Simulation summary

r²SCAN run on a-In-Ga-O (cation ratio In:Ga = 1:2), Ga atom (bonded to 4 O and 1 H; to 4 O without the defect; 1.89 Å from the defect) at an O vacancy holding one H (charge +1; as H on metal; the missing O was bonded to 3 Ga; nearest metals Ga at 1.9 Å, Ga at 1.9 Å, Ga at 2.6 Å, In at 3.2 Å and Ga at 3.3 Å) (remark: such values missed their lab check; a learned potential made the glass) finished: ⁷¹Ga quadrupolar coupling constant C_Q = 30.0 MHz, η (EFG) = 0.16
HSE06 on r²SCAN geometries run on amorphous In-Ga-Zn-O (In:Ga:Zn = 1:3:2), Ga atom (bonded to 4 O; 3.27 Å from the defect) at an O vacancy (charge 0; the missing O was bonded to 3 Ga; nearest metals Ga at 1.6 Å, Ga at 2.5 Å, Zn at 2.6 Å, Ga at 2.6 Å and Ga at 3.3 Å) (remark: such values missed their lab check; a learned potential made the glass) finished: ⁷¹Ga quadrupolar coupling constant C_Q = -23.7 MHz
r²SCAN with semicore states run on a-In-Ga-O (cation ratio In:Ga = 1:5), Ga atom (bonded to 4 O at 1.81 to 1.92 Å), sample 3, generated by quenching, no defect introduced (remark: such values missed their lab check; a learned potential made the glass) finished: ⁷¹Ga quadrupolar coupling constant C_Q = -20.0 MHz
LAK on r²SCAN geometries run on a-Ga-Zn-O (cation ratio Ga:Zn = 2:1), Ga atom (bonded to 4 O and 1 H; to 4 O without the defect; 2.10 Å from the defect) at an O vacancy with one H 2.0 Å away (charge -1; as H on metal; the missing O was bonded to 2 Ga and 2 Zn; the metals nearest to the vacant site are Ga at 1.5 Å, Zn at 1.6 Å, Ga at 2.0 Å, Zn at 2.7 Å and Zn at 2.8 Å) (remark: such values missed their lab check; a learned potential made the glass; metals trap two of the electrons) finished: ⁷¹Ga quadrupolar coupling constant C_Q = 13.9 MHz
HSE06 on r²SCAN geometries run on amorphous Ga-Zn oxide (Ga:Zn = 1:1), Ga atom (bonded to 4 O; 3.83 Å from the defect) at an O vacancy holding one H (charge -1; as H on metal; the missing O was bonded to 1 Ga and 2 Zn; nearest metals Zn at 1.5 Å, Zn at 2.1 Å, Ga at 2.7 Å, Ga at 2.9 Å and Ga at 3.4 Å) (remark: such values missed their lab check; a learned potential made the glass; metals trap two of the electrons) finished: ⁷¹Ga quadrupolar coupling constant C_Q = 15.7 MHz
r²SCAN run on amorphous In-Ga-Zn-O (In:Ga:Zn = 1:4:1), Ga atom (bonded to 5 O; 2.57 Å from the defect) at an O vacancy (charge 0; the missing O was bonded to 1 In, 1 Ga and 1 Zn; nearest metals In at 2.3 Å, Zn at 2.3 Å, Ga at 2.6 Å, Ga at 2.6 Å and Zn at 3.2 Å) (remark: such values missed their lab check; a learned potential made the glass; it may ionize in a larger cell; includes a lasting rearrangement of the glass) finished: ⁷¹Ga quadrupolar coupling constant C_Q = -23.6 MHz, η (EFG) = 0.85
LAK on r²SCAN geometries run on amorphous Ga2O3, Ga atom (bonded to 4 O; to 5 O without the defect; 2.07 Å from the defect) at an O vacancy holding one H (charge +1; as H on metal; the missing O was bonded to 3 Ga; nearest metals Ga at 1.9 Å, Ga at 2.1 Å, Ga at 2.1 Å, Ga at 3.0 Å and Ga at 3.2 Å) (remark: such values missed their lab check; a learned potential made the glass) finished: ⁷¹Ga quadrupolar coupling constant C_Q = -24.2 MHz
LAK on r²SCAN geometries run on a-Ga-Zn-O (cation ratio Ga:Zn = 5:1), Ga atom (bonded to 4 O; 3.26 Å from the defect) at an O vacancy holding two H (charge 0; as two H on metals; the missing O was bonded to 3 Ga; nearest metals Ga at 1.7 Å, Ga at 1.9 Å, Ga at 2.0 Å, Ga at 3.2 Å and Zn at 3.2 Å) (remark: such values missed their lab check; a learned potential made the glass; includes a lasting rearrangement of the glass; the sign means little, as η is near 1) finished: ⁷¹Ga quadrupolar coupling constant C_Q = -21.4 MHz